Computed values

monoclinic HfO2 in P21/c, Sn on Hf's site, net spin 0 μB at charge 0 and 1 μB at charge -1 by DD-r2SCAN (remark: one charge is never the lowest (negative U); from an extrapolated curve; such barriers missed their lab check, and real ones can be far lower) → ΔEb for electron capture, q = 0 (classical, from potential energy curves along the configuration coordinate) 0.00 eV, electron capture barrier from Marcus theory (initial charge state 0) 0.00 eV
4H-SiC in P63mc, interstitial Pt, net spin 1 μB at charge -1 and 0 μB at charge -2 by DD-r2SCAN (remark: such barriers missed their lab check, and real ones can be far lower) → ΔEb for electron capture, q = -1 (classical, from potential energy curves along the configuration coordinate) 0.02 eV, electron capture barrier from Marcus theory (initial charge state -1) 0.02 eV